Simulation summary

## Co1 Ni1 (space group Pmma)
r2SCAN results
occupation n_3d per Co atom: 7.7
occupied Co 3d band center relative to the Fermi level: -3.15 eV
occupation n_3d per Ni atom: 8.8
occupied Ni 3d band center relative to the Fermi level: -2.54 eV

## Cu4 Hf3 Sn4 (space group I-42m)
r2SCAN results
occupation n_5d per Hf atom: 3.1
occupied Hf 5d band center relative to the Fermi level: -2.48 eV
occupation n_3d per Cu atom: 9.6
occupied Cu 3d band center relative to the Fermi level: -3.88 eV
occupation n_5s per Sn atom: 1.4
occupied Sn 5s band center relative to the Fermi level: -7.77 eV

## Al5 Ti1 V4 (space group P4/mmm)
r2SCAN results
occupation n_3d per Ti atom: 3.0
occupied Ti 3d band center relative to the Fermi level: -1.48 eV
occupation n_3d per V atom: 4.0
occupied V 3d band center relative to the Fermi level: -1.81 eV
occupation n_3p per Al atom: 2.4
occupied Al 3p band center relative to the Fermi level: -3.55 eV

## Ba1 Ga2 Sn6 (space group P4/mmm)
r2SCAN results
occupation n_5s per Sn atom: 1.6
occupied Sn 5s band center relative to the Fermi level: -6.53 eV
occupation n_5p per Sn atom: 2.4
occupied Sn 5p band center relative to the Fermi level: -3.21 eV

## Ga1 La1 O5 Ti1 (space group C2/c)
r2SCAN results
occupation n_4p per Ga atom: 0.7
centroid of the occupied Ga 4p PDOS (E_VBM = 0): -3.25 eV
occupation n_3d per Ti atom: 1.9
centroid of the occupied Ti 3d PDOS (E_VBM = 0): -2.91 eV
occupation n_2p per O atom: 4.9
centroid of the occupied O 2p PDOS (E_VBM = 0): -2.02 eV

## As5 Ba8 O1 (space group I-4)
r2SCAN+rVV10 results
occupation n_5p per Ba atom: 6.0
occupied Ba 5p band center relative to the Fermi level: -12.95 eV
occupation n_4s per As atom: 1.8
occupied As 4s band center relative to the Fermi level: -8.73 eV
occupation n_4p per As atom: 4.7
occupied As 4p band center relative to the Fermi level: -0.74 eV

## In2Ge2O7 (space group Fd-3m)
r2SCAN results
occupation n_5s per In atom: 0.6
centroid of the occupied In 5s PDOS (E_VBM = 0): -5.33 eV
occupation n_5p per In atom: 0.7
centroid of the occupied In 5p PDOS (E_VBM = 0): -3.53 eV
occupation n_4s per Ge atom: 0.6
centroid of the occupied Ge 4s PDOS (E_VBM = 0): -7.60 eV

## MnRh5Pt2 (space group I4/mmm)
r2SCAN results
occupation n_3d per Mn atom: 5.5
occupied Mn 3d band center relative to the Fermi level: -2.79 eV
occupation n_4d per Rh atom: 8.2
occupied Rh 4d band center relative to the Fermi level: -2.81 eV
occupation n_5d per Pt atom: 8.9
occupied Pt 5d band center relative to the Fermi level: -3.74 eV

## Ni2 Yb1 Zn3 (space group P6/mmm)
r2SCAN results
occupation n_3d per Zn atom: 10
occupied Zn 3d band center relative to the Fermi level: -7.54 eV

## As2 Cs3 Lu1 (space group Ibam)
r2SCAN+rVV10 results
occupation n_5p per Cs atom: 5.9
centroid of the occupied Cs 5p PDOS (E_VBM = 0): -9.81 eV
occupation n_5d per Lu atom: 2.0
occupation n_4f per Lu atom: 14
centroid of the occupied Lu 4f PDOS (E_VBM = 0): -4.45 eV
occupation n_4s per As atom: 1.7

## DyAsTe (space group Pnma)
r2SCAN results
occupation n_5d per Dy atom: 2.1
occupation n_4s per As atom: 1.7
centroid of the occupied As 4s PDOS (E_VBM = 0): -10.76 eV
occupation n_4p per As atom: 3.4
centroid of the occupied As 4p PDOS (E_VBM = 0): -3.09 eV
occupation n_5s per Te atom: 1.7

## Ga2 Sc2 Zr1 (space group P4/mbm)
r2SCAN results
occupation n_3d per Sc atom: 1.8
occupied Sc 3d band center relative to the Fermi level: -1.43 eV
occupation n_4d per Zr atom: 3.0
occupied Zr 4d band center relative to the Fermi level: -1.23 eV
occupation n_4s per Ga atom: 1.2
occupied Ga 4s band center relative to the Fermi level: -6.47 eV